Computed values

a single Cu adatom at a close-packed step of Cu(100) by transition-state theory on r2SCAN+rVV10 (remark: this method missed its lab check on barriers) → rate constant k(25 °C) per path for hops along the step's lower edge 980000 s⁻¹, rate constant k(100 °C) per path for hops along the step's lower edge 2.1e+07 s⁻¹, rate constant k(250 °C) per path for hops along the step's lower edge 6.7e+08 s⁻¹, rate constant k(400 °C) per path for hops along the step's lower edge 4.6e+09 s⁻¹